Computed values

Formula  Symmetry  System  Theory  Computed HOMO-LUMO energy gap ΔEHL [eV]
Al5AsP3Sb  R3m  O_P (site 2 of 3), 1 in 12  HSE  0.000
CuAlSnSe4  Imma  Hg substituting for Cu, 1 in 4  r²SCAN  0.000
ilmenite-type CuO3V  R-3  Pb_V, 1 in 8  PBEsol+U  0.000
BC8 Si  -  Pb_Si, 1 in 64  GGA-PBEsol  0.000